Computed values

formula  symmetry  system  theory  remark  result
CuMg4La  #189  cell and coordinates from the r²SCAN meta-GGA  HSE  -  a-axis ρ₀λ figure of merit in the constant-mean-free-path approximation 36.6 ×10⁻¹⁶ Ω m²; ρ₀λ product along c (constant mean free path approximation) 9.62 ×10⁻¹⁶ Ω m²; ρ·λ (constant-MFP model, with ρ taken as 3/Tr σ) 18.9 ×10⁻¹⁶ Ω m²
V2H  #12  DFT-r2SCAN optimised structure, b_0 < a_0 < c_0  GGA-PBEsol  the lattice has imaginary phonons at 295 K in one or more functionals  ρ·λ (constant-MFP model, with ρ taken as 3/Tr σ) 6.90 ×10⁻¹⁶ Ω m²
Sn3Ba5  #140  cell and coordinates from the r²SCAN meta-GGA  r²SCAN  its Fermi surface is small, so slight doping could change this greatly  a-axis ρ₀λ figure of merit in the constant-mean-free-path approximation 147 ×10⁻¹⁶ Ω m²; ρ₀λ product along c (constant mean free path approximation) 388 ×10⁻¹⁶ Ω m²; ρ·λ (constant-MFP model, with ρ taken as 3/Tr σ) 185 ×10⁻¹⁶ Ω m²
AlNb2C MAX phase  #194  -  r²SCAN  not checked against measurements  a-axis ρ₀λ figure of merit in the constant-mean-free-path approximation 9.93 ×10⁻¹⁶ Ω m²; ρ₀λ product along c (constant mean free path approximation) 42.0 ×10⁻¹⁶ Ω m²; directionally averaged resistivity–mean free path product, constant-λ approximation 13.3 ×10⁻¹⁶ Ω m²
WC-type ZrTe  -  cell and coordinates from the r²SCAN meta-GGA  HSE  its Fermi surface is small, so slight doping could change this greatly  a-axis ρ₀λ figure of merit in the constant-mean-free-path approximation 187 ×10⁻¹⁶ Ω m²; ρ₀λ product along c (constant mean free path approximation) 130 ×10⁻¹⁶ Ω m²; ρ·λ (constant-MFP model, with ρ taken as 3/Tr σ) 163 ×10⁻¹⁶ Ω m²
GaCa  #63  r2SCAN-relaxed structure, a < c < b  GGA-PBEsol  the lattice has imaginary phonons at 295 K in one or more functionals  a-axis ρ₀λ figure of merit in the constant-mean-free-path approximation 9.57 ×10⁻¹⁶ Ω m²; resistivity–mean free path product for transport along b, constant-λ approximation 32.0 ×10⁻¹⁶ Ω m²; ρ₀λ product along c (constant mean free path approximation) 27.6 ×10⁻¹⁶ Ω m²; ρ·λ (constant-MFP model, with ρ taken as 3/Tr σ) 17.4 ×10⁻¹⁶ Ω m²
rock-salt SnP  #225  -  GGA-PBEsol  not checked against measurements  resistivity–mean free path product, constant-λ approximation 8.90 ×10⁻¹⁶ Ω m²
Pd2B  #58  -  GGA-PBEsol  not checked against measurements  a-axis ρ₀λ figure of merit in the constant-mean-free-path approximation 12.8 ×10⁻¹⁶ Ω m²; resistivity–mean free path product for transport along b, constant-λ approximation 7.63 ×10⁻¹⁶ Ω m²; ρ₀λ product along c (constant mean free path approximation) 22.7 ×10⁻¹⁶ Ω m²; directionally averaged resistivity–mean free path product, constant-λ approximation 11.8 ×10⁻¹⁶ Ω m²
TiP  #194  cell and coordinates from the r²SCAN meta-GGA  r²SCAN  -  a-axis ρ₀λ figure of merit in the constant-mean-free-path approximation 19.7 ×10⁻¹⁶ Ω m²; ρ₀λ product along c (constant mean free path approximation) 30.2 ×10⁻¹⁶ Ω m²; ρ·λ (constant-MFP model, with ρ taken as 3/Tr σ) 22.3 ×10⁻¹⁶ Ω m²
Ni3MgB2  #181  cell and coordinates from the r²SCAN meta-GGA  HSE  -  a-axis ρ₀λ figure of merit in the constant-mean-free-path approximation 67.7 ×10⁻¹⁶ Ω m²; ρ₀λ product along c (constant mean free path approximation) 29.1 ×10⁻¹⁶ Ω m²; ρ·λ (constant-MFP model, with ρ taken as 3/Tr σ) 47.0 ×10⁻¹⁶ Ω m²
Sn2Cu2La  #129  cell and coordinates from the r²SCAN meta-GGA  GGA-PBEsol  -  a-axis ρ₀λ figure of merit in the constant-mean-free-path approximation 15.1 ×10⁻¹⁶ Ω m²; ρ₀λ product along c (constant mean free path approximation) 24.3 ×10⁻¹⁶ Ω m²; ρ·λ (constant-MFP model, with ρ taken as 3/Tr σ) 17.3 ×10⁻¹⁶ Ω m²
Pd7P3  #148  cell and coordinates from the r²SCAN meta-GGA  GGA-PBEsol  -  a-axis ρ₀λ figure of merit in the constant-mean-free-path approximation 23.2 ×10⁻¹⁶ Ω m²; ρ₀λ product along c (constant mean free path approximation) 22.7 ×10⁻¹⁶ Ω m²; ρ·λ (constant-MFP model, with ρ taken as 3/Tr σ) 23.0 ×10⁻¹⁶ Ω m²
RhTaTe4  #31  r2SCAN-relaxed structure, a < b < c  GGA-PBEsol  without dispersion, so weakly bound layers or chains may lie too far apart  a-axis ρ₀λ figure of merit in the constant-mean-free-path approximation 77.1 ×10⁻¹⁶ Ω m²; resistivity–mean free path product for transport along b, constant-λ approximation 285 ×10⁻¹⁶ Ω m²; ρ₀λ product along c (constant mean free path approximation) 243 ×10⁻¹⁶ Ω m²; ρ·λ (constant-MFP model, with ρ taken as 3/Tr σ) 146 ×10⁻¹⁶ Ω m²
LuRh4B4  P42/nmc  r2SCAN structure  HSE  -  a-axis ρ₀λ figure of merit in the constant-mean-free-path approximation 13.5 ×10⁻¹⁶ Ω m²; ρ₀λ product along c (constant mean free path approximation) 15.3 ×10⁻¹⁶ Ω m²; ρ·λ (constant-MFP model, with ρ taken as 3/Tr σ) 14.1 ×10⁻¹⁶ Ω m²
PdLi2Sb  #216  cell and coordinates from the r²SCAN meta-GGA  GGA-PBEsol  -  resistivity–mean free path product, constant-λ approximation 11.7 ×10⁻¹⁶ Ω m²
GaZr  #141  cell and coordinates from the r²SCAN meta-GGA  r²SCAN + SOC  -  a-axis ρ₀λ figure of merit in the constant-mean-free-path approximation 15.5 ×10⁻¹⁶ Ω m²; ρ₀λ product along c (constant mean free path approximation) 43.5 ×10⁻¹⁶ Ω m²; ρ·λ (constant-MFP model, with ρ taken as 3/Tr σ) 19.7 ×10⁻¹⁶ Ω m²
Zr5Rh2In4  Pbam  r2SCAN structure, axes c < a < b  r²SCAN  -  a-axis ρ₀λ figure of merit in the constant-mean-free-path approximation 82.5 ×10⁻¹⁶ Ω m²; resistivity–mean free path product for transport along b, constant-λ approximation 164 ×10⁻¹⁶ Ω m²; ρ₀λ product along c (constant mean free path approximation) 15.0 ×10⁻¹⁶ Ω m²; ρ·λ (constant-MFP model, with ρ taken as 3/Tr σ) 35.4 ×10⁻¹⁶ Ω m²
SrLiGe2  #62  DFT-r2SCAN optimised structure, b_0 < a_0 < c_0  r²SCAN + SOC  -  a-axis ρ₀λ figure of merit in the constant-mean-free-path approximation 25.1 ×10⁻¹⁶ Ω m²; resistivity–mean free path product for transport along b, constant-λ approximation 22.0 ×10⁻¹⁶ Ω m²; ρ₀λ product along c (constant mean free path approximation) 116 ×10⁻¹⁶ Ω m²; ρ·λ (constant-MFP model, with ρ taken as 3/Tr σ) 31.9 ×10⁻¹⁶ Ω m²
CaGaN  P4/nmm  r2SCAN structure  r²SCAN  -  a-axis ρ₀λ figure of merit in the constant-mean-free-path approximation 18.4 ×10⁻¹⁶ Ω m²; ρ₀λ product along c (constant mean free path approximation) 99.9 ×10⁻¹⁶ Ω m²; ρ·λ (constant-MFP model, with ρ taken as 3/Tr σ) 25.2 ×10⁻¹⁶ Ω m²
NiAl3  #62  -  LAK  not checked against measurements  a-axis ρ₀λ figure of merit in the constant-mean-free-path approximation 18.4 ×10⁻¹⁶ Ω m²; resistivity–mean free path product for transport along b, constant-λ approximation 12.7 ×10⁻¹⁶ Ω m²; ρ₀λ product along c (constant mean free path approximation) 16.3 ×10⁻¹⁶ Ω m²; directionally averaged resistivity–mean free path product, constant-λ approximation 15.4 ×10⁻¹⁶ Ω m²
NiSc  #221  -  LAK  not checked against measurements  resistivity–mean free path product, constant-λ approximation 7.15 ×10⁻¹⁶ Ω m²
Ga9Pd2Lu3  #71  r2SCAN-relaxed structure, a < b < c  r²SCAN  -  a-axis ρ₀λ figure of merit in the constant-mean-free-path approximation 30.6 ×10⁻¹⁶ Ω m²; resistivity–mean free path product for transport along b, constant-λ approximation 36.1 ×10⁻¹⁶ Ω m²; ρ₀λ product along c (constant mean free path approximation) 43.1 ×10⁻¹⁶ Ω m²; ρ·λ (constant-MFP model, with ρ taken as 3/Tr σ) 35.9 ×10⁻¹⁶ Ω m²
La3Te4  I-43d  r2SCAN structure  GGA-PBEsol  without dispersion, so weakly bound layers or chains may lie too far apart  resistivity–mean free path product, constant-λ approximation 29.5 ×10⁻¹⁶ Ω m²
C49 TiSi2  -  r2SCAN-relaxed structure, a < c < b  HSE  -  a-axis ρ₀λ figure of merit in the constant-mean-free-path approximation 19.5 ×10⁻¹⁶ Ω m²; resistivity–mean free path product for transport along b, constant-λ approximation 44.2 ×10⁻¹⁶ Ω m²; ρ₀λ product along c (constant mean free path approximation) 18.4 ×10⁻¹⁶ Ω m²; ρ·λ (constant-MFP model, with ρ taken as 3/Tr σ) 23.4 ×10⁻¹⁶ Ω m²